Crystal  Symmetry  Case  Functional  Strain energy per atom [meV per atom]  Mean in-plane stress σ∥ (positive = tensile) [GPa]
Ca2Au5Al2  P4/mmm  +0.5% biaxial strain in the (100) plane  SG4  0.301  0.410